## 4H-SiC, Fe substitutional on Si, polytype 4H, site Si_h, q = +1, unpaired electrons: 1, N_def = 1E20 cm^-3, carrier scattering excluded, direction-averaged
r2SCAN + T-matrix and Boltzmann transport results
remark: this method missed its lab check on dopants that give free carriers; the defect's scattering is probably a little low; leaves out scattering by the defect's spin or reorientation
phonon thermal conductivity degradation (T = 300 K): 45 %
increase in thermal resistivity at 300 K: 1.9 m K/kW